Simulation summary

r²SCAN+rVV10 run on Cd2Cl3 (C2/m) finished: frequency of the lowest Γ-point optical mode = 29 1/cm, ω_max(Γ) with LO–TO splitting = 237 1/cm
r²SCAN+rVV10 run on TlHgF2 (C2/m) finished: frequency of the lowest Γ-point optical mode = 27 1/cm, ω_max(Γ) with LO–TO splitting = 397 1/cm
r²SCAN+rVV10 run on LiTlRe2O8 (P-3) finished: frequency of the lowest Γ-point optical mode = 48 1/cm, ω_max(Γ) with LO–TO splitting = 1011 1/cm
r²SCAN+rVV10 run on CdAs2 (I4122) finished: frequency of the lowest Γ-point optical mode = 50 1/cm, ω_max(Γ) with LO–TO splitting = 258 1/cm
r²SCAN+rVV10 run on Rb2SnBr2Cl2 (I4/mmm) finished: frequency of the lowest Γ-point optical mode = 20 1/cm, ω_max(Γ) with LO–TO splitting = 229 1/cm, average frequency of the IR-active modes = 38 1/cm
r²SCAN+rVV10 run on vacancy-ordered double perovskite Rb2TeCl6 finished: frequency of the lowest Γ-point optical mode = 18 1/cm, ω_max(Γ) with LO–TO splitting = 302 1/cm
r²SCAN+rVV10 run on AlB2P3O12 (Cc) finished: frequency of the lowest Γ-point optical mode = 118 1/cm, ω_max(Γ) with LO–TO splitting = 1259 1/cm
r²SCAN+rVV10 run on Sr3As10P4 (P21/c) finished: frequency of the lowest Γ-point optical mode = 30 1/cm, ω_max(Γ) with LO–TO splitting = 370 1/cm